First-principles data

RPBE on rescaled PBEsol geometries run on Ni (space group Fm-3m), solute Au on the (111) surface, unreconstructed, with the B step (close-packed, with a triangular microfacet), on the vicinal (332) surface with terraces 11.3 Å wide, one Au per 7.3 Å of step, with Au in place of a top-layer Ni atom in the terrace's middle finished: magnetic moment on the Au atom = 0.0 Bohr magnetons